DFT results

rutile TiO₂/GeO₂ (101) superlattice, bilayer period of 3 + 1 cation planes, zero-stress P21/c phase, directions indexed as in ideal rutile
functional: DFT-PBEsol
remark: the same calculation in r2SCAN+rVV10 missed its lab check; undoped rutile TiO2 comes out much too soft
frequency of the a-polarised soft phonon: 39 cm-1
soft-mode frequency (E ∥ b): 104 cm-1
soft TO mode frequency for E ∥ c: 39 cm-1
soft-mode fraction of the ionic dielectric constant along a: 0.71
fractional soft-mode contribution to ε_ion along b: 0.31
relative weight of the soft mode in the phonon part of the permittivity (E ∥ c): 0.66

anatase TiO2 with 1 Gd for Ti and 1 interstitial H in 16 formula units, lowest arrangement found, stress-free, space group Pm, the ideal anatase cell's axes a ≤ b
functional: r2SCAN+rVV10
remark: this method missed its lab check; functionals disagree on whether it's polar
frequency of the a-polarised soft phonon: 247 cm-1
soft-mode frequency (E ∥ b): 250 cm-1
soft TO mode frequency for E ∥ c: 279 cm-1
soft-mode fraction of the ionic dielectric constant along a: 0.54
fractional soft-mode contribution to ε_ion along b: 0.32
relative weight of the soft mode in the phonon part of the permittivity (E ∥ c): 0.15

16-formula-unit anatase TiO₂ cell containing 1 Gd_Ti and 1 F_O, most stable arrangement identified, P1 cell fully relaxed at 0 GPa, ideal anatase axis convention with a ≤ b
functional: DFT (LDA)
remark: the same calculation in r2SCAN+rVV10 missed its lab check; functionals give different space groups; the cell is polar, so this may be a frozen ferroelectric's response
frequency of the a-polarised soft phonon: 256 cm-1
soft-mode frequency (E ∥ b): 38 cm-1
soft TO mode frequency for E ∥ c: 294 cm-1
soft-mode fraction of the ionic dielectric constant along a: 0.53
fractional soft-mode contribution to ε_ion along b: 0.41
relative weight of the soft mode in the phonon part of the permittivity (E ∥ c): 0.14

a (110) superlattice of rock-salt MgO and ZnO, 2 and 2 cation planes in turn, stress-free, space group Pmmn, pseudocubic axes a ≤ b
functional: r2SCAN+rVV10
remark: this method missed its lab check
frequency of the a-polarised soft phonon: 167 cm-1
soft-mode frequency (E ∥ b): 167 cm-1
soft TO mode frequency for E ∥ c: 217 cm-1
soft-mode fraction of the ionic dielectric constant along a: 0.24
fractional soft-mode contribution to ε_ion along b: 0.24
relative weight of the soft mode in the phonon part of the permittivity (E ∥ c): 0.19

anatase TiO₂ co-doped with 1 Dy substituting for Ti and 1 interstitial H per 16 formula units, lowest-energy config. found, stress = 0, SG Pm, ideal anatase axes a ≤ b
functional: r2SCAN+rVV10
remark: this method missed its lab check; functionals disagree on whether it's polar
frequency of the a-polarised soft phonon: 246 cm-1
soft-mode frequency (E ∥ b): 251 cm-1
soft TO mode frequency for E ∥ c: 280 cm-1
soft-mode fraction of the ionic dielectric constant along a: 0.52
fractional soft-mode contribution to ε_ion along b: 0.33
relative weight of the soft mode in the phonon part of the permittivity (E ∥ c): 0.15

perovskite SrHfO₃ with 2 Hf replaced by Sn in a supercell of 8 formula units, single SQS cell, stress σ = 0, SG P21/m, pseudocubic setting with a ≤ b ≤ c
functional: r2SCAN+rVV10
remark: this method missed its lab check
frequency of the a-polarised soft phonon: 138 cm-1
soft-mode frequency (E ∥ b): 136 cm-1
soft TO mode frequency for E ∥ c: 136 cm-1
soft-mode fraction of the ionic dielectric constant along a: 0.23
fractional soft-mode contribution to ε_ion along b: 0.15
relative weight of the soft mode in the phonon part of the permittivity (E ∥ c): 0.13

rutile TiO₂ codoped with 2 Y_Ti and 2 F_O per 8 f.u., lowest-energy configuration found, relaxed to zero stress, space group P1, parent rutile axes with a ≤ b
functional: r2SCAN+rVV10
remark: this method missed its lab check; the rutile cell is partly reconstructed; undoped rutile TiO2 comes out much too soft
frequency of the a-polarised soft phonon: 272 cm-1
soft-mode fraction of the ionic dielectric constant along a: 0.08
fractional soft-mode contribution to ε_ion along b: 0.29

rock-salt MgO with 1 Hf for Mg and 1 Mg vacancy in 16 formula units, lowest arrangement found, stress-free, space group I4/mmm, pseudocubic axes a ≤ b ≤ c
functional: DFT (LDA)
remark: the same calculation in r2SCAN+rVV10 missed its lab check
frequency of the a-polarised soft phonon: 265 cm-1
soft-mode frequency (E ∥ b): 265 cm-1
soft TO mode frequency for E ∥ c: 288 cm-1
soft-mode fraction of the ionic dielectric constant along a: 0.15
fractional soft-mode contribution to ε_ion along b: 0.15
relative weight of the soft mode in the phonon part of the permittivity (E ∥ c): 0.41

W-substituted TiO₂ (rutile phase, 2 W replacing Ti, 1 Ti vacancy, 16 f.u. cell), lowest arrangement found, stress-free, space group Fmmm, the ideal rutile cell's axes a ≤ b
functional: DFT (LDA)
remark: the same calculation in r2SCAN+rVV10 missed its lab check; functionals disagree on whether it's polar; undoped rutile TiO2 comes out much too soft
frequency of the a-polarised soft phonon: 143 cm-1
soft-mode frequency (E ∥ b): 143 cm-1
soft TO mode frequency for E ∥ c: 68 cm-1
soft-mode fraction of the ionic dielectric constant along a: 0.37
fractional soft-mode contribution to ε_ion along b: 0.37
relative weight of the soft mode in the phonon part of the permittivity (E ∥ c): 0.61

rutile TiO₂ with 1 Ti replaced by Bi and 1 interstitial hydrogen in a supercell of 16 formula units, lowest-energy configuration found, relaxed to zero stress, space group P1, parent rutile axes with a ≤ b
functional: DFT (LDA)
remark: the same calculation in r2SCAN+rVV10 missed its lab check; the rutile cell can't hold a distortion that may lower it; functionals disagree on how polar it is; the cell is polar, so this may be a frozen ferroelectric's response; undoped rutile TiO2 comes out much too soft
frequency of the a-polarised soft phonon: 44 cm-1
soft-mode frequency (E ∥ b): 51 cm-1
soft TO mode frequency for E ∥ c: 65 cm-1
soft-mode fraction of the ionic dielectric constant along a: 0.11
fractional soft-mode contribution to ε_ion along b: 0.26
relative weight of the soft mode in the phonon part of the permittivity (E ∥ c): 0.18

layered perovskite Sr₅Ti₄O₁₃ (Ruddlesden-Popper) with 1 La in place of Sr and 1 Sc in place of Ti for every 2 formula units, most stable ordering found, fully relaxed to zero stress, space group P1, a ≤ b in the undistorted Ruddlesden-Popper cell
functional: r2SCAN+rVV10
remark: this method missed its lab check; the cell is polar, so this may be a frozen ferroelectric's response
frequency of the a-polarised soft phonon: 32 cm-1
soft-mode frequency (E ∥ b): 41 cm-1
soft TO mode frequency for E ∥ c: 184 cm-1
soft-mode fraction of the ionic dielectric constant along a: 0.48
fractional soft-mode contribution to ε_ion along b: 0.11
relative weight of the soft mode in the phonon part of the permittivity (E ∥ c): 0.21

perovskite-phase SrTiO₃ with Ba occupying 4 of the Sr sites and Zr occupying 4 of the Ti sites in 8 formula units, single stress-free SQS cell, P1, axes a_pc ≤ b_pc ≤ c_pc
functional: DFT-PBEsol
remark: the same calculation in r2SCAN+rVV10 missed its lab check; the cell is polar, so this may be a frozen ferroelectric's response; omits the quantum motion that keeps real SrTiO3 non-polar
frequency of the a-polarised soft phonon: 58 cm-1
soft-mode frequency (E ∥ b): 108 cm-1
soft TO mode frequency for E ∥ c: 67 cm-1
soft-mode fraction of the ionic dielectric constant along a: 0.23
fractional soft-mode contribution to ε_ion along b: 0.15
relative weight of the soft mode in the phonon part of the permittivity (E ∥ c): 0.11